When a neutral Se-on-Te antisite defect (SeTe) in Ta4CuTe4Se4 (F-43m) (vs. pure elements, 52 atoms/cell) is calculated with r2SCAN+D3(BJ), the defect formation energy is -0.46 eV.
When La incorporated on the Y sublattice (LaY) in ThSi2-type YSi2 (I41/amd) (substitution level 1/10) is calculated with AM05 (remark: doubtful: it includes the strain energy of another functional's geometry), the substitution energy is -0.22 eV.
When a neutral Mo-on-Ta antisite in TaNbMoRh (F-43m) (32-atom cell) is calculated with OFR2, the density of states within about 0.4 eV of the Fermi level is 0.871 states/eV per atom.
When a (1 0 0)-oriented surface of AgCuAl2Se4 (I-42m) (slab thickness = 8.4 Å) is calculated with HSE06, the calculated band gap is 1.51 eV.
When a neutral Lu-site vacancy (VLu) in FrLuO2 (P63/mmc) (periodic cell with 32 atoms) is calculated with rMS-RPBEl (remark: doubtful: the cell's symmetry or starting geometry may have kept it from a lower structure), the net spin moment of the cell is 3 μB and the largest spin moment on one atom is 0.402 μB.
We ran HSE06 on a neutral La-on-In antisite defect (LaIn) in CaLaRh4In2 (P-6m2) (vs. pure elements, 32 atoms/cell) (remark: doubtful: it includes the strain energy of another functional's geometry) and found that its defect formation energy is -0.55 eV.
We ran LDA on a neutral Se-site vacancy (VSe) in Cu2ZnSnSe2Te2 (Fmm2) (vs. pure elements, 32 atoms/cell) (remark: doubtful: it includes the strain energy of another functional's geometry) and found that its defect formation energy is 2.01 eV.
We ran PET-OMat-S (machine-learned potential) on a (1 1 0)-oriented surface of Fe3PtPd2 (Pmmm) (slab thickness = 6.5 Å) and found that its surface energy is 1.69 J/m2.